formula & space group & system & method & remark & result \\
\hline
Hf3Cu4Si2 & No. 189 & neutral vacant Si site (Va_Si), 27 atoms per supercell & SOGGA11 & - & near-Fermi-level density of states (DOS, window half-width ≈ 0.4 eV) 0.467 states/eV per atom \\
BaZn2AlGa4 & No. 71 & - & HSE06 hybrid DFT & - & near-Fermi-level density of states (DOS, window half-width ≈ 0.4 eV) 0.214 states/eV per atom \\
Fe6GaGe & No. 225 & - & r2SCAN meta-GGA & - & near-Fermi-level density of states (DOS, window half-width ≈ 0.4 eV) 0.456 states/eV per atom; spin polarisation near the Fermi level -15.39 %; Hill-averaged shear modulus GH 69.24 GPa; isotropic Young's modulus in the Voigt–Reuss–Hill (VRH) scheme 181.4 GPa; maximum atom-resolved spin moment 2.605 Bohr magnetons; enthalpy of mixing ΔH_mix from the Pm-3m end members Fe3Ge and Fe3Ga -2.008 meV per atom \\
LaNi6Ge4 & No. 187 & - & optB88-vdW & - & near-Fermi-level density of states (DOS, window half-width ≈ 0.4 eV) 0.597 states/eV per atom \\
La2MnRh4Ge3 & No. 115 & neutral vacant Rh site (Va_Rh) (site 3 of 3), 30 atoms per supercell & r2SCAN meta-GGA & not the ground state & near-Fermi-level density of states (DOS, window half-width ≈ 0.4 eV) 0.545 states/eV per atom; spin polarisation near the Fermi level -6.45 %; total spin magnetic moment of the cell 11.99 Bohr magnetons; maximum atom-resolved spin moment 4.093 Bohr magnetons \\
Sc2ZrGa9 & No. 123 & neutral vacant Ga site (Va_Ga) (site 4 of 4), 24 atoms per supercell & DFT (PBEsol) & - & near-Fermi-level density of states (DOS, window half-width ≈ 0.4 eV) 0.346 states/eV per atom \\
Zr4PtCu & No. 123 & neutral antisite Pt on the Zr sublattice (Pt_Zr) (14-fold site), 24 atoms per supercell & optB88-vdW & - & near-Fermi-level density of states (DOS, window half-width ≈ 0.4 eV) 0.821 states/eV per atom \\
Fe4GaGe3 & No. 146 & neutral vacant Ga site (Va_Ga), 32 atoms per supercell & r2SCAN meta-GGA & - & near-Fermi-level density of states (DOS, window half-width ≈ 0.4 eV) 0.600 states/eV per atom; spin polarisation near the Fermi level -41.21 %; total spin magnetic moment of the cell 32.75 Bohr magnetons; maximum atom-resolved spin moment 2.500 Bohr magnetons \\